We ran r²SCAN on beta-lead tellurite and found that its theoretical band gap is 3.18 eV.
We ran HSE on rhombohedral gadolinia (space group R-3m) and found that its theoretical band gap is 4.74 eV. In the lab, Gd2O3 (Ia-3) shows a band gap of 5.3 eV (approximate).
We ran r²SCAN on orthorhombic LiMg2Zr2TaN6 (space group Fdd2) and found that its theoretical band gap is 0.93 eV.
When tetragonal ordered InAs0.8P0.2 (space group I-4) is calculated with HSE, the theoretical band gap is 0.55 eV.
We ran r²SCAN on InBO3 (space group P6322) and found that its theoretical band gap is 3.13 eV. Experiment gives InBO3 (calcite type, R-3c) a band gap of 5.3 eV (powder).
When trigonal Pb4Sb5AsO18Br2 (space group P3) is calculated with HSE06+D3, the theoretical band gap is 2.83 eV.
When rhombohedral Ca2AlTaO6 (space group R-3) is calculated with r²SCAN, the theoretical band gap is 4.68 eV.
When InNbN2 (space group P63/mmc) is calculated with HSEsol, the theoretical band gap is 0.65 eV.